Calculated properties

compound, symmetry, case, functional, remark, result, lab value
Ni2Co, C2/m, -1% [010] uniaxial strain, MEAM (force field), -, mean atomic volume 11.0 Å3/atom, -
Co5B2, Cmmm, -, PBEsol, -, isotropic shear modulus μ (Hill approximation) 109.7 GPa; Young's modulus (Voigt–Reuss–Hill average) 288.3 GPa; ν_VRH 0.315; longitudinal sound speed in the polycrystalline material 6.896 km s⁻¹; polycrystalline transverse sound velocity 3.586 km s⁻¹; ΘD (elastic) 578.7 K, -
Fe5Ta4Ti, P4/mmm, -, PBEsol, -, maximum spin magnetic moment on a single atom 1.130 μ_B, -
fluorite-type PtSn2, Fm-3m, -, optB88-vdW, -, calculated energy band gap 0.00 eV, -
Mo3CrC2N2, P-6m2, -, RPA@r²SCAN, -, E_form -0.25 eV per atom, -
CdCr2C, Cm, parallel magnetic moments, r2SCAN, doubtful, net spin moment 0.85 μB/atom, -
Sn6Ge5Si5, P3m1, -, TPSS, doubtful: it includes the strain energy of another functional's geometry, E_form 0.12 eV per atom, -
W7Hf2, P-3m1, -, LDA, -, DOS near EF (about ±0.2 eV) 0.670 states/eV per atom, -
InAg2ScS4, P2/m, lattice fixed to that of ScAg2BiS4, HSE06, -, strong-absorption onset (α = 10 μm⁻¹) 2.883 eV; reflectivity R(λ = 589 nm) 24.70 %; refractive index n (λ = 589 nm) 2.970; absorption index k at 589 nm 0.124; refractive index n (λ = 193 nm) 1.776; absorption index k at 193 nm 1.946, -
Ga2Ir, Fm-3m, -, OFR2, -, DOS near EF (about ±0.2 eV) 0.427 states/eV per atom; mean Fermi velocity ⟨vF⟩ 8.694 10⁵ m/s, -
Cd6S2SeTe3, P3m1, "(10-10) biaxial strain, ε = -2.4%", HSE06, -, cell length c 21.25 angstrom; ρ 5.526 g/cm³; mean nearest-neighbor separation 2.642 angstrom; shortest Te–X distance (X in the first shell) 2.766 angstrom; distance from Te to its farthest first-shell neighbor 2.803 angstrom; strain component in the direction normal to (10-10) 2.463 %, -
21R-SiC, -, sheared by +4.5% between the [1-100] and [11-20] axes, r2SCAN, -, mh* (harmonic average over directions) 0.619 m₀; ΔE vs. the undeformed cell 13.53 meV per atom; stress in shear 9.326 GPa, "unstrained SiC (α, hexagonal, P63mc): hole mass 1 m_e"
Zn2Cd6Se5Te3, P3m1, -, Stillinger-Weber (force field), -, lowest zone-center optical phonon frequency (negative if imaginary) 21.61 cm^-1, -
AgRhP2O8, C2/m, "(001) biaxial strain, ε = +3%", r2SCAN, doubtful, net spin moment 0.07 μB/atom, -
Sb4MnSe8, R-3m, +0.8% biaxial strain in the (0001) plane, PBEsol, -, strain component in the direction normal to (0001) -0.690 %, -
B2 IrAl, Pm-3m, at 16 GPa, WC, -, DOS near EF (about ±0.2 eV) 0.251 states/eV per atom; mean Fermi velocity ⟨vF⟩ 4.670 10⁵ m/s, -
CaO2, Pa-3, -, HSE06, -, ρ 2.991 g/cm³; mean nearest-neighbor separation 1.772 angstrom; a-axis lattice constant 5.429 angstrom; ⟨d⟩ from the Ca site to its 6 NNs 2.367 angstrom, CaO2 (I4/mmm): density 3.23 g/cm³
CuMnO2, P-1, +1% biaxial strain in the (001) plane, PBEsol, -, electron effective mass 0.84 m₀, -
Sn4CuPt3Ba2, P-4m2, +4.5% [001] uniaxial strain, r2SCAN, -, calculated energy band gap 0.00 eV, -
CoHf3, Cmcm, -, r2SCAN, -, calculated energy band gap 0.00 eV, -
SrMg3SnN4, Cm, -, r2SCAN, -, mean atomic volume 14.1 Å3/atom, -
MgGeIn2O5, P3m1, -, LDA, doubtful, mh* (harmonic average over directions) 2.214 m₀, -
CSe2, P42/mnm, -, HSE06+BSE, -, electron–hole binding energy of the lowest direct excitonic state 2.222 eV; lowest bright exciton energy 2.585 eV, -
Co3Ta, P63/mmc, -, PBEsol+DMFT, -, maximum dynamically screened moment of a d shell in the paramagnetic state 0.215 μ_B; maximum equal-time d-shell moment 1.445 μ_B; quasiparticle mass enhancement factor m*/mb 1.488, -